{"formula": "OH-terminated α-cristobalite SiO₂(101) with 4.9 OH nm⁻² as single silanols", "case": "reaction O-BEt2* + NH3 → O-BEt(NH2)* + C2H6 (co-reactant's ligand exchange; following O-H* + BEt3 → O-BEt2* + C2H6; the grafted B is bonded to one O of the surface), 1.63 nm² cell", "xc": "transition-state theory on HSE06-D3(BJ)//r2SCAN+rVV10", "remark": "r2SCAN+rVV10 missed its lab check on barriers", "log10 of the rate of crossing the barrier in s⁻¹ (from the gas at 1 Torr, per free site, 100 °C)": -7.5, "log10 of the rate of crossing the barrier in s⁻¹ (from the gas at 1 Torr, per free site, 200 °C)": -5.7, "log10 of the rate of crossing the barrier in s⁻¹ (from the gas at 1 Torr, per free site, 300 °C)": -4.5, "log10 of the rate of crossing the barrier in s⁻¹ (from the gas at 1 Torr, per free site, 400 °C)": -3.6, "log10 of the rate constant of crossing the barrier in s⁻¹ (from the adsorbed state, 100 °C)": -7.2, "log10 of the rate constant of crossing the barrier in s⁻¹ (from the adsorbed state, 200 °C)": -3.1}
{"formula": "otherwise H-terminated Si(001)-(2×1)", "case": "reaction GeH3SiH3(g) → GeH2SiH3* + H* (dissociative adsorption) at the two atoms of one dimer (bare Si and bare Si), 2.36 nm² cell", "xc": "transition-state theory on RPBE//r2SCAN+rVV10", "remark": "r2SCAN+rVV10 missed its lab check on barriers", "log10 of the rate of crossing the barrier in s⁻¹ (from the gas at 1 Torr, per free site, 400 °C)": -1.2, "log10 of the rate of crossing the barrier in s⁻¹ (from the gas at 1 Torr, per free site, 600 °C)": -0.6, "log10 of the rate of crossing the barrier in s⁻¹ (from the gas at 1 Torr, per free site, 800 °C)": -0.1, "log10 of the rate of crossing the barrier in s⁻¹ (from the gas at 1 Torr, per free site, 1000 °C)": 0.2}
{"formula": "H-terminated Ge(111) (one H per surface Ge atom)", "case": "etch step (*Ge)SiHCl2 + HCl(g) → *GeH + SiHCl3(g) (HCl breaking the last Si-Ge back bond), 1.25 nm² cell", "xc": "transition-state theory on rev-vdW-DF2//r2SCAN+rVV10", "remark": "r2SCAN+rVV10 missed its lab check on barriers", "log10 of the rate of crossing the barrier in s⁻¹ (from the gas at 1 Torr, per free site, 25 °C)": -17.4, "log10 of the rate of crossing the barrier in s⁻¹ (from the gas at 1 Torr, per free site, 250 °C)": -8.8, "log10 of the rate of crossing the barrier in s⁻¹ (from the gas at 1 Torr, per free site, 600 °C)": -4.0, "log10 of the rate constant of crossing the barrier in s⁻¹ (from the adsorbed state, 25 °C)": -12.2, "log10 of the rate constant of crossing the barrier in s⁻¹ (from the adsorbed state, 250 °C)": -2.4}
{"formula": "Si₀.₅Ge₀.₅(100) bearing OH at every dimer Si and H at every dimer Ge, on alternate sides of the dimer row", "case": "reaction O-H* + AlMe3 → O-AlMe2* + CH4 (first ligand exchange), 1.22 nm² cell", "xc": "transition-state theory on rev-vdW-DF2//r2SCAN+rVV10", "remark": "r2SCAN+rVV10 missed its lab check on barriers; one random arrangement of the alloy", "log10 of the rate of crossing the barrier in s⁻¹ (from the gas at 1 Torr, per free site, 400 °C)": 4.2, "log10 of the rate constant of crossing the barrier in s⁻¹ (from the adsorbed state, 100 °C)": 7.2, "log10 of the rate constant of crossing the barrier in s⁻¹ (from the adsorbed state, 200 °C)": 8.5, "log10 of the rate constant of crossing the barrier in s⁻¹ (from the adsorbed state, 300 °C)": 9.3, "log10 of the rate constant of crossing the barrier in s⁻¹ (from the adsorbed state, 400 °C)": 9.9}